Within HSE06 on r2SCAN geometries, Si3Ge (P-4m2) doped with boron to 3.8×10²⁰ cm⁻³ (3.12% of the germanium sites) (non-SOC calculation, ordered alloy host at its undoped r2SCAN lattice constants, periodic neutral impurity array) (remark: this method missed its lab check) is found to have an optical mass m_opt of the pristine host in the rigid-band approximation (RBA) at equivalent hole doping of 0.331 m0 and a bare plasma frequency ωp of the pristine host under rigid-band p-type doping to the same carrier density of 1.25 eV. Within r²SCAN, SiGe (F-43m) with Sb replacing 0.926% of the Ge atoms (2.2×10²⁰ cm⁻³) (non-SOC calculation, ordered alloy host at its undoped r2SCAN lattice constants, periodic neutral impurity array) (remark: the same calculation in HSE06 missed its lab check) is found to have a m*e,opt of the undoped host in the RBA at matched carrier density of 0.315 m0 and an unscreened plasmon energy of the undoped host at matched electron density in the rigid-band approximation (RBA) of 0.974 eV.